Q: What does r2SCAN give for an O atom (bonded to 1 In and 2 Ga at 1.83 to 2.14 Å) in InGaZnO4 (amorphous, low density, 4.75 g/cm³) (defect-free, quenched sample 4) (remark: such values missed their lab check; a learned potential made the glass)?
A: The ¹⁷O quadrupole coupling C_Q (eQV_zz/h) is 4.84 MHz and the η_Q is 0.33.